Calculated properties

Within MS-PBEl, Bi2Sb2As3P (space group Cm, no. 8) (remark: doubtful: it includes the strain energy of another functional's geometry) is found to have a mixing enthalpy with respect to Pm BiSbAs2 and Pm BiSbP2 of 3.887 meV per atom.